{"formula": "gaseous MnCl(CO)2", "case": "name: dicarbonylchloromanganese", "xc": "ωB97M-V//ωB97X-D3(BJ)", "remark": "a ground state's spin is unsure; spin-contaminated", "energy of the relaxed anion relative to the anion at the neutral geometry [eV]": -0.40}
{"formula": "gas-phase reaction SiF3(OH) → SiF2(OH) + F", "xc": "a collision-limit estimate on ωB97M-V//PBE0-D3(BJ)", "remark": "not checked against measurements", "common logarithm of an upper bound on the high-pressure-limit rate constant in s⁻¹ at 200 °C": -57.5, "common logarithm of an upper bound on the high-pressure-limit rate constant in s⁻¹ at 300 °C": -44.4, "common logarithm of an upper bound on the high-pressure-limit rate constant in s⁻¹ at 400 °C": -35.1}
{"formula": "an isolated pair of neutral Be and W atoms", "case": "lowest electronic state found, head-on collision, by centre-of-mass energy", "xc": "scalar-relativistic CCSD(T)", "remark": "not checked against measurements", "internuclear separation at closest approach for E = 300 eV [Å]": 0.578, "internuclear separation at closest approach for E = 1000 eV [Å]": 0.3861, "internuclear separation at closest approach for E = 3000 eV [Å]": 0.247}
{"formula": "gas-phase dissociative ionization e⁻ + SbH2(OiPr) → SbH2⁺ + OiPr + 2 e⁻", "xc": "r2SCAN-D4//ωB97X-D3(BJ)", "remark": "not checked against measurements", "thermochemical threshold at 0 K [eV]": 11.44}
{"formula": "freestanding ZrO2 membrane with (100) faces and 6 cation layers, derived from the polar oIII polymorph (Pca2_1)", "case": "polar c axis, 2×1 supercell, clean surfaces", "xc": "HSE06 on r2SCAN+rVV10 geometries", "remark": "this method missed its lab check; the k-mesh can miss a band edge", "ionization energy (IE) from the bulk VBM to the mean vacuum level of the two faces [eV]": 8.52}
{"formula": "melt-quenched amorphous InGaZnO4 (quench rate 3 K/ps)", "case": "O atom (neighbours Ga at 1.97 Å (which has 5 O), Zn at 2.01 Å (4 O), Zn at 2.09 Å (4 O), In at 2.25 Å (5 O); 2.48 Å from the defect) at an O vacancy holding one H (charge +1; as H on metal; the missing O was bonded to 1 In, 1 Ga and 2 Zn; nearest metals Zn at 1.7 Å, Zn at 1.8 Å, Ga at 2.1 Å, In at 3.0 Å and Zn at 3.2 Å)", "xc": "DFT (r2SCAN)", "remark": "not checked against measurements; a learned potential made the glass; includes a lasting rearrangement of the glass; without the cell's charged background, about 0.2 eV higher per unit of positive charge; with the core hole its sign may differ", "initial-state ΔBE(O 1s) vs. the O mean in the defect-free film [eV]": 0.24, "initial-state O 1s core-level binding energy shift relative to the same atom in the defect-free structure [eV]": 0.53}
{"formula": "SiBr2I(a) → SiBrI(a) + Br(a) step on the C49-TiSi2(021) slab terminated by Si (bulk cell with a < c < b)", "xc": "RPBE//rev-vdW-DF2", "remark": "the surface itself rearranges; a bond is so stretched that an adsorbate may be little more than its pieces; the barrier may be far too high, as the path may not begin at the reactant's lowest pose", "activation energy from the adsorbed reactant [eV]": 0.42}
{"formula": "Cu(100) with a terrace Cl coverage of 1.0 nm⁻²", "case": "etch step *Cu + *Cl → CuCl(g) (the Cu is an adatom, and takes Cl from the terrace), lateral cell area of 1.01 nm²", "xc": "RPBE//r2SCAN+rVV10", "remark": "not checked against measurements; a higher saddle may lie on the way", "activation energy [eV]": 0.19, "transition-state energy relative to the adsorbed products [eV]": 0.19, "highest overall barrier between any state and a later state, with the desorption step counted [eV]": 1.92}
{"formula": "clean Mo(110) surface", "case": "triethylaluminium adsorbed on a full inhibitor layer of butanethiol (bound by BuSH → C4H9S* + ½ H2; 5.9 per nm²), less one molecule per cell,, in-plane cell area 1.54 nm², pressure of the gas 10 Pa", "xc": "transition-state theory on r2SCAN+rVV10", "remark": "not checked against measurements; with estimated vibrations", "common logarithm of the fraction of sites occupied by the intact molecule at equilibrium at 250 °C, disregarding reactions": -9.2}
{"formula": "Cl-doped amorphous In-Ga-O (one Cl_O, In:Ga = 1:1)", "case": "threefold O site in the pristine host with Ga at 1.83 Å and In at 2.11 and 2.16 Å, E_F = E_C, ½Cl2 and ½O2 as references", "xc": "HISS", "remark": "a learned potential made the glass; not checked against measurements; one site in one model", "energy required to form the defect in charge state +1 [eV]": 2.47, "energy required to form the defect in charge state -1 [eV]": 3.63}
{"formula": "(3-aminopropyl)triethoxysilane adsorbed on amorphous SiO2 with 4.1 OH per nm²", "case": "coverage 0.69 × 10¹⁴ cm⁻², molecular state", "xc": "r2SCAN+rVV10", "remark": "one small patch, and a learned potential made the glass; the surface is metastable, as it has a lower form", "min. d(H···N), H-bond with surface O-H as the donor [Å]": 1.51, "maximum adsorption-induced Si–O bond length change [Å]": 0.024, "maximum adsorption-induced C–O bond length change [Å]": 0.014}
{"formula": "the gas-phase protolysis Ga(CH3)3 + HI → Ga(CH3)2I + CH4", "xc": "PBE0-D3(BJ)//ωB97X-D3(BJ)", "remark": "the same calculation in ωB97M-V missed its lab check on activation energies", "298 K activation enthalpy for the singlet channel measured from the separated-reactant asymptote [kJ mol⁻¹]": 0.6}
{"formula": "H-free amorphous silicon oxycarbide with 9 at.% C (Si42C10O64 model)", "case": "one CO2 molecule, bottleneck of one cell, ring = 7 Si + 7 O, d(bottleneck center–nearest atom) = 2.27 Å in the unperturbed host, guest–host d_min = 2.43 Å for C···O", "xc": "rev-vdW-DF2 on r2SCAN+rVV10 geometries", "remark": "not checked against measurements; the glass is a bond-switching model; for the intact gas, which may also react with the glass", "energy barrier for permeation from the gas phase to the highest saddle point on the most favourable path through the glass [eV]": 0.83, "diffusion barrier (highest point on the lowest-barrier path through the glass, relative to the lowest-energy site) [eV]": 1.31}
{"formula": "second intermediate in the aqueous cleavage of the Si-Si bond of SiH(OSiH3)2-SiH3 (a cluster model of silicon's native oxide) by F⁻", "case": "3 further explicit waters, etchant at 1 mol/L, associative path; at this point: with the bond broken and a new group on the center", "xc": "ωB97M-V/SMD//B3LYP-D4", "IAO atomic charge at the Si centre [e]": 1.74, "intrinsic atomic orbital (IAO) charge of the departing silicon [e]": -0.29, "bond order (Wiberg) of the new Si–F linkage": 0.62}
{"formula": "Ge", "case": "Ga_Ge-H_i pair, at the measured lattice, charge 0, atom: Ga with 1 H at 1.72 Å and 3 Ge at 2.40 Å, part of the defect", "xc": "HSE06 ΔSCF on r2SCAN geometries", "remark": "such values missed their lab check, which had only other elements; one k-point can split like atoms by about 0.3 eV", "ΔE_B(Ga 2p) relative to Ga_Ge (q = -1) [eV]": 0.75}
{"formula": "clean Rh(111) surface", "case": "Zr atom (bonded to 4 Cl, and to 4 Rh of the surface) of intact adsorbed ZrCl4, surface coverage 1.01 nm⁻²", "xc": "r2SCAN+rVV10", "minimum bond distance r_min(Zr–Cl) [Å]": 2.51, "longest Zr–Cl bond [Å]": 2.57, "minimum Zr–Rh bond distance to the substrate [Å]": 2.35, "longest Zr–Rh bond length to the surface [Å]": 3.24, "z − z(top heavy atom of the adsorbate-free surface) [Å]": 2.2}
{"formula": "V_O–H complex near the a-HfO2/a-InGaZnO4 interface", "case": "distance from interface 1 into the amorphous HfO2: 1.9 Å", "xc": "hybrid DFT (HSE06)", "remark": "one site in one model; includes a wider rearrangement of the stack; a lower structure may be missing; the passivant doesn't stay bonded at the defect; not checked against measurements", "H dissociation energy to interstitial H 5.6 Å into a-HfO2, E_F at the VBM of a-InGaZnO4 [eV]": 0.99, "E_b (positive if bound) vs. interstitial H 5.6 Å into amorphous HfO2, E_F at the conduction band minimum of amorphous InGaZnO4 [eV]": 0.99}
{"formula": "In-doped wurtzite Al0.75Sc0.25N with In on 4.17% of cation sites", "case": "σ = 0, single SQS configuration, Al34Sc12In2N48", "xc": "HSE06 on r2SCAN+rVV10 geometries", "remark": "this method missed its lab check", "computed energy gap (counting any defect levels) [eV]": 4.75}
{"formula": "the aqueous oxidation of the Si-C bond of Si(OSiH3)3-CH3 (a cluster model of a low-k organosilicate) by peracetic acid", "case": "3 further explicit waters, etchant at 1 mol/L, multistep oxidation", "xc": "PBE0-D3(BJ)/SMD//B3LYP-D4", "remark": "this method missed its lab check", "Gibbs free energy of association of the separated reactants into the reactant complex at 25 °C [kJ mol⁻¹]": 26.0, "Gibbs free energy of the intermediate (adduct) relative to the separated reactants at 25 °C [kJ mol⁻¹]": 94.7, "Gibbs energy of the second transition state relative to the separated reactants (C-O forms, Si-C breaks, O-O breaks and H transfer, 25 °C) [kJ/mol]": 151.5, "ΔG of the product complex vs. separated reactants (25 °C) [kJ mol⁻¹]": -307.6}
{"formula": "ZrSiO4", "sg": "I41/amd", "case": "interstitial Li, with the pure elements as reservoirs", "xc": "r2SCAN with HSE06 band edges", "remark": "a lower state may be missing; not checked against measurements", "midgap formation energy [eV]": -1.35, "favored charge state for the Fermi level at the gap center [e]": 1}
{"formula": "clean W(110) surface", "case": "reaction HfCp(NMe2)3 → C11H22HfN3* + H* (by C-H scission; HfCp(NMe2)3 = (cyclopentadienyl)tris(dimethylamido)hafnium) at a full inhibitor layer of CF3COOH (bound by CF3COOH → C2OF3* + O* + ½ H2; 3.4 per nm²), less one molecule per cell,, in-plane cell area 1.48 nm², pressure of the gas 10 Pa", "xc": "transition-state theory on r2SCAN+rVV10", "remark": "not checked against measurements; a product has no bond to the surface, and might desorb; with estimated vibrations", "decadic logarithm of the reverse reaction rate constant, k in s⁻¹, at 250 °C": 8.6}
{"formula": "the aqueous half-reaction [Fe(H2O)6]³⁺ + e⁻ ⇌ [Fe(H2O)6]²⁺", "xc": "ωB97M-V/SMD//B3LYP-D4 with no outer waters and a literature proton hydration energy", "remark": "this method missed its lab check; the method's mean absolute error on like measurements is 0.49 V", "E° vs SHE [V]": 1.97}
{"formula": "H-passivated Si0.25Ge0.75(001)-2×1, except at the reaction site", "case": "reaction Si2H6(g) → SiH3* + SiH3* (dissociative adsorption) at the two atoms of one dimer (bare Si and bare Si), 2.51 nm² slab cell", "xc": "HSE06-D3(BJ)//r2SCAN+rVV10", "remark": "r2SCAN+rVV10 missed its lab check on barriers; one random arrangement of the alloy", "ΔE‡ (from the adsorbed state) [eV]": 0.58, "transition state energy with respect to the isolated reactants [eV]": -0.05, "reverse barrier [eV]": 2.78, "effective energy barrier (largest climb from any state to any later state on the path) [eV]": 0.58}
{"formula": "amorphous Si28B24N54C8H10 cell representing SiBCN with 8 at.% H", "case": "reaction B-C + HF → B-F + H-C of one molecule with one B-C bond, one site chosen for a low TS energy: bond length 1.59 Å, B under attack bound to 2 N and 1 C, departing C bound to 3 B and 1 Si at 99°, 116° and 126° from the bond", "xc": "rev-vdW-DF2 on r2SCAN+rVV10 geometries", "remark": "not checked against measurements; the glass is a bond-switching model; this glass's gap and easiest reactions may be those of defects", "energy of the molecular precursor state relative to the gas-phase molecule plus the empty glass [eV]": -0.78}